At the r2SCAN+rVV10 level, Pnma K2SO4(100) on Fd-3m ZnGa2O4(111) shows an ideal work of separation of 1.38 J m-2, a shortest interatomic distance across the interface of 1.87 angstrom and an interfacial dipole shift of -1.22 eV.
According to r2SCAN+rVV10, MnS(100) on a cubic ZrO₂(110) substrate has an ideal work of separation of 1.44 J m-2, a shortest interatomic distance across the interface of 2.13 angstrom and an interfacial dipole shift of 1.25 eV.
According to r2SCAN+rVV10, CsO(010) on a rhombohedral Al₂O₃(0001) substrate, fit 2 has an ideal work of separation of 1.53 J m-2, a shortest interatomic distance across the interface of 1.80 angstrom and an interfacial dipole shift of -1.60 eV.
At the r2SCAN+rVV10 level, α-W(110) on a HfMo₂(111) substrate, fit 3 shows an ideal work of separation of 6.01 J m-2, a shortest interatomic distance across the interface of 2.51 angstrom and a work function difference (W minus HfMo₂) of 0.0880 eV.